{"compound": "fingerite (Cu₁₁O₂₆V₆)", "system": "at 300 K", "method": "r²SCAN", "a-axis phonon thermal conductivity κph [W/m-K]": 2.0, "phonon thermal conductivity along b [W/m-K]": 1.6, "c-axis lattice thermal conductivity [W/m-K]": 2.5}
{"compound": "Heusler Pd₂ScSn", "method": "r²SCAN", "F_vib(50 K) [meV/atom]": 22, "F_vib(100 K) [meV/atom]": 15, "F_vib(200 K) [meV/atom]": -11, "F_vib(298 K) [meV/atom]": -49, "F_vib(600 K) [meV/atom]": -209, "F_vib(1000 K) [meV/atom]": -482}